Hf<sub>4</sub>AlN<sub>4</sub> (I4/m, #87), external pressure of 4 GPa by MACE-MPA-0 (machine-learned potential) (remark: without LO-TO splitting) -> highest zone-center phonon frequency 467 cm⁻¹
parascandolaite (potassium magnesium fluoride) by OFR2 -> calculated smallest direct gap 7.793 eV
AgScSeTe (R-3m, #166), external pressure of 1.5 GPa by PBEsol (remark: doubtful) -> static dielectric constant 25
SnAuSb (P3m1, #156), external pressure of 3 GPa by r²SCAN -> calculated band gap 0.0 eV